| formula | case | functional | attractive force drawing TiF back to the surface after 149.82 fs [eV/Å] |
|---|---|---|---|
| initially clean TiN(100) with 1.4 F atoms added per nm² | recoil ejection of TiF from the surface, kick along the outward normal to the group TiF as a whole, which has 5 Ti-N bonds to the surface and whose Ti lies 1.83 Å below the highest atom, 0.71 nm² cell at 0 K, one trajectory after a recoil of 8.762 eV | r2SCAN molecular dynamics | 0.42 |